crystal	space group	case	theory	remark	distance between the Zr-O neighbours that the load stretches most (at 8.3% shear strain) [Å]
ZrO2	Pca21	polar orthorhombic structure, axes b < c < a, in shear on (110) along [001], other stresses relaxed	r2SCAN	past the peak, where the crystal may have given way	2.521